Computed values

[r2SCAN] cobalt disilicide (CoSi₂) (Fm3̄m), (111) cleavage with B replacing Si atoms at the fracture plane, fluorite-type structure, 2.05 B per nm² or 1 per 4 primitive cells of the plane, neutral cell, cut between atomic planes 1.53 Å apart, with Si outermost on both sides (remark: not checked against measurements): change in the work of rigid separation from the pure host value, per boron atom = 0.58 eV, maximum traction under rigid separation = 31.2 GPa, relative change in cohesive strength (peak traction) vs. the pure crystal = 1.6 %